DFT results

## C1 Mo3 N1 Ti1 (Imm2)
DFT-LDA results
remark: doubtful: it includes the strain energy of another functional's geometry
E<sub>form</sub>: -0.6 eV per atom

## Ca1 Cu1 P1 (P6<sub>3</sub>/mmc), (11-20)-oriented surface, 4.0-Å-thick slab
DFT (PBEsol) results
average distance from each atom to its closest neighbor: 2.394 Å
geometric slab thickness excluding atomic radii: 1.871 Å
shortest interatomic distance d<sub>min</sub>: 2.197 Å

## Fe1 Ni2 Pt1 (Imma), (110)-oriented surface, 6.3-Å-thick slab
DFT (PBEsol) results
magnetic moment per atom: 1.2 μB/atom

## Pt2GeSi (Pmn21), (100) surface, 3.7 Å film
DFT-LDA results
remark: doubtful: it includes the strain energy of another functional's geometry
surface energy per unit area: 1.3 J m-2

## tetragonal γ-LiAlO<sub>2</sub>, (001)-oriented surface, 9.4-Å-thick slab
HSE06@PBE results
electron affinity χ: 2.1 eV

## Al1 As4 B4 Sb1 (Cm)
DFT (PBE) results
m<sub>h</sub>* (harmonic average over directions): 0.244 m0
ΔH<sub>mix</sub> relative to B<sub>4</sub>AlSb<sub>5</sub> (Cm) and B<sub>4</sub>AlAs<sub>5</sub> (Cm): 1.003 meV atom⁻¹

## ZnSiAsSb (R3m), (11-20) surface, 6.1 Å film
DFT (PBEsol) results
average distance from each atom to its closest neighbor: 2.415 Å
geometric slab thickness excluding atomic radii: 4.644 Å
shortest interatomic distance d<sub>min</sub>: 2.318 Å

## Nb2 O3 Pd1 S3 (Cm)
PBE+D3(BJ) results
cell volume per atom: 16 A^3/atom

## Ge1 Mg1 O3 (C2/m)
TPSS results
remark: doubtful
m<sub>h</sub>* (harmonic average over directions): 2.829 m0

## Al1 In3 P4 (P-43m)
DFT (PBEsol) results
cell volume per atom: 24 A^3/atom

## Ge3 N8 Si3 (R3), C<sub>N</sub> (next to 2 Ge and 1 Si), 1/16 substitution
SevenNet-0 (machine-learned potential) results
substitution energy E<sub>sub</sub>: 2.9 eV

## O4 Si1 Ti1 (P2), neutral V<sub>Ti</sub> (site 2 of 2), periodic cell with 36 atoms
DFT (PBE) results
net spin magnetic moment per cell: 4 Bohr magnetons
max. atomic spin moment m<sub>s</sub>: 0.739 Bohr magnetons

## Hf2TiSnS4Se4 (Cm)
DFT-LDA results
remark: doubtful: it includes the strain energy of another functional's geometry
ΔH<sub>mix</sub> relative to HfSnS<sub>2</sub>Se<sub>2</sub> (Pm) and HfTiS<sub>2</sub>Se<sub>2</sub> (Pm): 17.73 meV atom⁻¹

## Cd2 Mg2 S3 Se1 (Cm)
PET-OMAD-S (machine-learned potential) results
shear sound speed (polycrystalline): 2.005 km s⁻¹
Debye temperature from elastic constants: 231.8 K

## Bi1 Br1 Cd1 O2 (P2<sub>1</sub>/m), (010)-oriented surface, 6.3-Å-thick slab
HSE06 hybrid DFT results
E<sub>vac</sub> − E<sub>VBM</sub>: 6.7 eV

## Fe1 Sb2 (Pnnm), (010)-oriented surface, 9.6-Å-thick slab
DFT (PBE) results
remark: doubtful: it includes the strain energy of another functional's geometry
surface energy per unit area: 1.0 J m-2